Calculated properties

PW91 predicts that the (11$\bar{2}$0) surface plane of InAl$_2$Sb$_3$ in P3m1 (6.6 Å slab) (remark: doubtful: the gap is so narrow that the bands may be crossed or inverted) has a computed smallest direct gap of 0.318 eV.
PET-OMat-S (machine-learned potential) gives the (001) surface plane of Co$_2$Ni$_3$ in Immm (18.4 Å slab) a surface energy of 2.64 J/m².
rev-vdW-DF2 gives Fe incorporated on the Mo sublattice (Fe$_{\mathrm{Mo}}$) in ordered W$_{0.5}$Mo$_{0.5}$Te$_2$ in P$\bar{6}$m2 (site fraction 1/4) a computed gap between filled and empty levels of 0.000 eV.
PBE gives Zr incorporated on the Ta sublattice (Zr$_{\mathrm{Ta}}$) (site 2 of 2) in Ta$_2$NbWC$_4$ in P3m1 (site fraction 1/8) (remark: doubtful: it includes the strain energy of another functional's geometry) a substitution energy of -0.26 eV.
PBEsol gives Cr3GeN in P-421m (remark: doubtful: the average over energy may be far from the value at the Fermi level itself, and can even change the other way) a density of states within about 0.2 eV of the Fermi level of 0.943 states/eV per atom.
PET-OMat-S (machine-learned potential) predicts that a neutral Sb-on-Ga antisite defect (Sb$_{\mathrm{Ga}}$) (site 1 of 3) in In$_3$Ga$_3$As$_5$Sb in P3m1 (vs. pure elements, 48 atoms/cell) has a formation energy of 1.44 eV.
LDA gives the (110) surface plane of FeCoNi$_2$B$_2$ in Fmm2 (5.4 Å slab) a work function of 4.65 eV.
PBE+D3(BJ) predicts that the (100) surface plane of Cd$_2$ZnS$_2$Se in Imm2 (6.1 Å slab) has an electron affinity of 3.94 eV.